Computed values

Formula	Space group	System	Method	Remark	Result
ordered Ba0.25Sr0.75ZrO3	Pm	substitutional La on the Zr site (site 1 of 2), 1 out of 8	r2SCAN+D3(BJ)-ATM	doubtful: it includes the strain energy of another functional's geometry	substitution energy 4.62 eV
ordered W0.5Mo0.5S0.5Se1.5	R3m	substitutional F on the S site, 1 out of 4	PBEsol+DMFT	-	largest lasting magnetic moment of any d shell in the paramagnetic regime 0.255 Bohr magnetons; maximum instantaneous local moment of a d shell 1.781 Bohr magnetons
Nb2WMo	-	(110) film, about 9 Å thick, with Cr for the outermost Mo	DFT (PBEsol)	-	average DOS within approximately ±0.2 eV of the Fermi level 1.009 states/eV per atom; spin polarisation of the electronic states near the Fermi level -3.12 %; maximum local spin moment 0.716 Bohr magnetons
Ni2PdCo3	P-6m2	-	EAM (force field)	-	second-order elastic constant C44 51.09 GPa; isotropic Poisson ratio (VRH) 0.343; longitudinal wave velocity of the polycrystalline aggregate 5.147 km/s; polycrystalline transverse sound velocity 2.519 km/s; Debye characteristic temperature from elastic data 369.7 K